First-principles data

Q: What does r²SCAN+rVV10 give for orthorhombic Bi2Se3 (space group Pnma)?
A: The density is 7.65 g/cm³ and the cohesive energy is 3.07 eV/atom.
Measurements on Bi2Se3 (R-3m) find a density of 7.7 g/cm³ (293 K) and a cohesive energy of 2.62 eV per atom (heats of formation).